When a dilute Sn solute in CdI2-type titanium ditelluride is calculated with r2SCAN+rVV10 (remark: it replaces Ti), the heat of solution ΔH$_{sol}$ at the solubility limit is 0.78 eV and the volume change of the host lattice is 14.8 Å³ per solute atom.
When dilute substitutional vanadium on the W site in omega-tungsten diboride is calculated with r²SCAN, the heat of solution ΔH$_{sol}$ at the solubility limit is -0.01 eV and the volume change of the host lattice is -2.4 Å³ per solute atom.
When the dilute $\mathrm{B_{N}}$ defect in monoclinic Zr$_5$MgN$_6$ (C2/m) is calculated with r²SCAN, the heat of solution ΔH$_{sol}$ at the solubility limit is 1.28 eV and the volume change of the host lattice is 5.6 Å³ per solute atom.
When a dilute Ta solute in hexagonal Mo$_9$Se$_{11}$ (P6$_3$/m) is calculated with r²SCAN (remark: it replaces Mo), the heat of solution ΔH$_{sol}$ at the solubility limit is 0.06 eV and the volume change of the host lattice is 3.4 Å³ per solute atom.
We ran r²SCAN on a dilute Mg solute in Cu3Al (Pmmn) (remark: it replaces Al) and found that its heat of solution ΔH$_{sol}$ at the solubility limit is 0.27 eV and its volume change of the host lattice is 3.1 Å³ per solute atom.
When a dilute Ga solute in orthorhombic platinum digermanide (PtGe$_2$) (Pnnm) is calculated with r²SCAN (remark: it replaces Ge), the heat of solution ΔH$_{sol}$ at the solubility limit is 0.37 eV and the volume change of the host lattice is 0.9 Å³ per solute atom.
We ran r²SCAN on a dilute Co solute in hexagonal RhZr$_6$Te$_2$ (P$\bar{6}$2m) (remark: it replaces Rh) and found that its heat of solution ΔH$_{sol}$ at the solubility limit is 0.02 eV and its volume change of the host lattice is -5.1 Å³ per solute atom.
When a dilute Mn solute in orthorhombic GaZrPt$_2$ (Cmcm) is calculated with r²SCAN (remark: it replaces Zr), the heat of solution ΔH$_{sol}$ at the solubility limit is 0.49 eV, the volume change of the host lattice is -3.4 Å³ per solute atom and the impurity moment μ$_{imp}$ is 4.2 Bohr magnetons.
We ran r²SCAN on a dilute Ti solute in Zr2InN (P63/mmc) (remark: it replaces Zr) and found that its heat of solution ΔH$_{sol}$ at the solubility limit is 0.25 eV and its volume change of the host lattice is -5.2 Å³ per solute atom.
When a dilute Si solute in WCo3 (P-6m2) is calculated with r²SCAN (remark: it replaces W; Another defect let the crystal relax to a form that is 4 meV per atom lower, so the crystal may be unstable, though in a metal so small a gain may come from the sampling of k-points), the heat of solution ΔH$_{sol}$ at the solubility limit is -1.46 eV and the volume change of the host lattice is -4.9 Å³ per solute atom.
We ran r²SCAN on a dilute Au solute in post-perovskite calcium iridate (remark: it replaces Ir) and found that its heat of solution ΔH$_{sol}$ at the solubility limit is 2.83 eV, its volume change of the host lattice is 3.8 Å³ per solute atom and its impurity moment μ$_{imp}$ is 0.4 Bohr magnetons.
We ran r²SCAN on a dilute Sb solute in Co3NiSi8 (Pm-3m) (remark: it replaces Si) and found that its heat of solution ΔH$_{sol}$ at the solubility limit is 1.52 eV, its volume change of the host lattice is 10.2 Å³ per solute atom and its binding energy E$_b$ of the most strongly bound adjacent solute–vacancy pair is 0.60 eV.
We ran r²SCAN on a dilute Se solute in orthorhombic In$_2$PdCa (Cmcm) (remark: it replaces In) and found that its heat of solution ΔH$_{sol}$ at the solubility limit is 2.56 eV and its volume change of the host lattice is 1.6 Å³ per solute atom.
We ran r²SCAN on a dilute Si solute in orthorhombic MoYC$_2$ (Pnma) (remark: it replaces C) and found that its heat of solution ΔH$_{sol}$ at the solubility limit is 2.35 eV and its volume change of the host lattice is 12.1 Å³ per solute atom.
When a dilute Ga solute in tetragonal CuPdZrSi$_2$ (I$\bar{4}$m2) is calculated with r²SCAN (remark: it replaces Si), the heat of solution ΔH$_{sol}$ at the solubility limit is 0.34 eV and the volume change of the host lattice is 2.7 Å³ per solute atom.
We ran r²SCAN on a dilute Sc solute in half-Heusler ZnNiSb (remark: it replaces Zn) and found that its heat of solution ΔH$_{sol}$ at the solubility limit is 0.56 eV and its volume change of the host lattice is 7.1 Å³ per solute atom.